First-principles data

bare Ta(110) surface, surface Ta atom (bonded to 10 Ta, and to N of the adsorbate; 0.1 Å above the adsorbate-free surface's top heavy atom) beside intact adsorbed pyridine, coverage 0.81 per nm²; r2SCAN ΔSCF on r2SCAN+rVV10 geometries (remark: its lab check passed, but had no case like this); Ta 4f7/2 core-level binding energy relative to EF (calibrated against one experimental peak) 22.33 eV; ΔBE(Ta 4f7/2) vs. the substrate peak 0.76 eV; initial-state Ta 4f7/2 chemical shift referenced to the substrate signal 0.77 eV; screening component of the substrate-referenced tantalum 4f7/2 binding-energy shift -0.01 eV
bare θ-TaN(0001), ending in Ta, surface Ta atom (bonded to 3 N, and to O and Mo of the adsorbate; level with the adsorbate-free surface's top heavy atom; one of 2 alike) beside reacted MoO2Cl2 (split into ClMo (on Ta), 2 × O (on Ta) and Cl (on Ta)), coverage 1.12 per nm²; RPBE ΔSCF on r2SCAN+rVV10 geometries (remark: its lab check passed, but had no case like this; the surface is metastable, as it has a lower form; its calibration, in a metal, may not carry over; other products may be lower); Ta 4f7/2 core-level binding energy relative to EF (calibrated against one experimental peak) 22.65 eV